According to DFT-r2SCAN, InGeO (space group R-3m) has a calculated band gap of 0.00 eV.

At the DFT-r2SCAN level, Ir2CuO5 (space group P2/m) shows a calculated band gap of 0.00 eV.